{"formula": "monoclinic SrLa2YS4", "sg": "P2/m", "xc": "r2SCAN meta-GGA", "unscreened Drude plasma energy [eV]": 4.32, "smallest principal value of unscreened ħω_p [eV]": 4.10, "lowest plasmon energy [eV]": 2.61, "width of the transparent region above the plasmon frequency [eV]": 0.00, "plasmonic quality factor −ε1/ε2 at 633 nm": 0.56, "solar absorptivity of the opaque material [%]": 42}
{"formula": "monoclinic Hf2Zr4In3C3", "sg": "C2/c", "xc": "r2SCAN meta-GGA", "occupied In 5p band center relative to the Fermi level [eV]": -2.30, "number of electrons in occupied 2p states per C atom": 3.3, "occupied C 2p band center relative to the Fermi level [eV]": -3.33}
{"formula": "triclinic CuMn3Cr2(PO4)6", "sg": "P1", "xc": "r²SCAN+U", "magnetic moment per atom [μB per atom]": 0.11}
{"formula": "monoclinic Y2PdZn", "sg": "P21/m", "xc": "r2SCAN meta-GGA", "Fermi-level density of states [per eV per atom]": 0.77}